Computed values

r2SCAN+rVV10 predicts that the (010) surface of CsCeSiS4 in Pnma (ending in half a plane of S over CsCeSiS2) has a depth of the slab's highest occupied state below the vacuum level of 4.36 eV and a direction-averaged surface stress (tensile positive) of -0.2 N/m.
r2SCAN+rVV10 gives the (101̄0) facet of rhombohedral NaLa₆OsI₁₂ in R3̄ (terminated by I over I, I, La, I, La, I, I, La and NaOs) a depth of the slab's highest occupied state below the vacuum level of 4.38 eV and a direction-averaged surface stress (tensile positive) of -0.1 N/m.